Calculated properties

We ran r2SCAN meta-GGA on cubic titanium nitride in #225 (one-dimensional strain normal to (100), laterally clamped) and found that its distance between the Ti-N neighbours that the load stretches most (at 0% tensile strain) is 2.116 Å, its distance between the Ti-N neighbours that the load stretches most (at 1.2% tensile strain) is 2.141 Å, its distance between the Ti-N neighbours that the load stretches most (at 3% tensile strain) is 2.179 Å and its distance between the Ti-N neighbours that the load stretches most (at 6% tensile strain) is 2.243 Å.